Calculated properties

[r2SCAN with HSE06 band edges] K5Y2Si4O13F in P21/m, P on Si's site, site 2e at 0.21 0.25 0.08: (+/-) transition level above the valence band = 4.69 eV, (+/-) transition level below the conduction band = 1.49 eV
[r²SCAN] SrAuSi3 in I4mm, (100) surface, ending in SrAuSi3 over SrAuSi3: E_vac − EF = 3.6 eV
[r²SCAN] hexagonal MgCo6P4 in P-6m2, neutral missing Co atom, site 3j at 0.54 0.46 0, Co-rich: unrelaxed E_form = 1.24 eV, ΔM_tot = -2.6 Bohr magnetons
[r2SCAN with HSE06 band edges] cubic SiN2 in Pa-3, O incorporated on the N sublattice, in equilibrium with the phases into which the crystal would decompose: E_f(q = +1, EF = E_VBM) = 0.53 eV, E_f(q = 0, EF = E_VBM) = 2.26 eV, E_f(q = -1, EF = E_VBM) = 4.84 eV